crystal & symmetry & system & method & result \\
\hline
trigonal Pt$_{2}$ScLaGe$_{2}$ & P$\bar{3}$m1 & - & PBEsol & density of states N(E) averaged over approximately E$_{F}$ ± 0.2 eV 0.388 states/eV per atom \\
cubic PtMgAs(110) & F$\bar{4}$3m & t$_{film}$ = 8.6 Å & PBEsol & work function 4.17 eV \\